Simulation summary

InAlSe3 (Cc) by r2SCAN+D3(BJ) (remark: doubtful: it includes the strain energy of another functional's geometry) -> formation energy from the elements -0.83 eV/atom
Al3AsN2 (Cmc21) by DFT (PBE) -> formation energy from the elements -0.91 eV/atom
Ag6AsPO8 (P23) by TPSS (remark: doubtful: it includes the strain energy of another functional's geometry) -> formation energy from the elements -0.78 eV/atom
CaPbZrTiO6 (Pm) by DFT (PBEsol) -> formation energy from the elements -2.87 eV/atom
CsCl-type cesium bromide (Pm-3m) by DFT (PBE) (remark: doubtful: it includes the strain energy of another functional's geometry) -> formation energy from the elements -1.81 eV/atom [measured: formation enthalpy -405.8 kJ/mol (298 K)]
ordered Mg0.5Zn0.5F2 (P-421m) by PET-MAD-S 1.6 (machine-learned potential) -> formation energy from the elements -3.24 eV/atom
Mg6P3Br2Cl (R32) by DFT (PBEsol) -> formation energy from the elements -0.83 eV/atom
Sb2InP3 (P-6m2) by MACE-MPA-0 (machine-learned potential) -> formation energy from the elements 0.23 eV/atom
ordered In0.6Al0.4P0.6As0.4 (R3m) by r2SCAN+D4 (remark: doubtful: it includes the strain energy of another functional's geometry) -> formation energy from the elements -0.46 eV/atom
FeAg3 (Pm-3m) by MACE-MPA-0 (machine-learned potential) (remark: not the ground state) -> formation energy from the elements 0.35 eV/atom
Nb4V2C3 (C2/m) by r2SCAN meta-GGA (remark: doubtful: it includes the strain energy of another functional's geometry) -> formation energy from the elements -0.55 eV/atom
In6WO12 (R-3) by WC (remark: doubtful: it includes the strain energy of another functional's geometry) -> formation energy from the elements -1.75 eV/atom
indium niobate (P2/c) by DFT-LDA -> formation energy from the elements -2.63 eV/atom
stishovite (silica) (P42/mnm) by PBE+D3(BJ) -> formation energy from the elements -2.70 eV/atom [measured: formation enthalpy -874.4 kJ/mol (stishovite, 298 K)]
IrCoAl2 (Fm-3m) by DFT (PBE) (remark: doubtful: it includes the strain energy of another functional's geometry) -> formation energy from the elements -0.75 eV/atom
MnPd4Zn (P21/m) by DFT (PBE) (remark: not the ground state) -> formation energy from the elements -0.34 eV/atom